r2SCAN+rVV10 run on Si2H6 on fluorinated α-Al2O3(0001) with 15.3 bridging F/nm², coverage 0.73 per nm², intact (remark: not checked against measurements) finished: binding energy to the surface (negative if bound) = -0.21 eV
r2SCAN+rVV10 run on SiPh(OMe)3 adsorbed on amorphous SiO2 with 2.1 OSiMe3 and 2.1 OH per nm², coverage 0.69 per nm², intact (remark: not checked against measurements; distant slab atoms move, so it may depend on the cell's size; one small patch, and a learned potential made the glass; the surface is metastable, as it has a lower form) finished: binding energy to the surface (negative if bound) = -0.94 eV